Computed values

Compound; System; Method; ²⁷Al quadrupolar coupling constant [MHz]; Voronoi spin population of the atom [electrons]
aluminum nitride (AlN); Zn-for-Al substitution paired with a S-for-N substitution, charge +1, spin 1/2, about Cs symmetry, nucleus: Al with 4 N at 1.89 to 1.91 Å, 1.91 Å from the atom with the most spin; r2SCAN on HSE06 geometries; 3.04; -0.004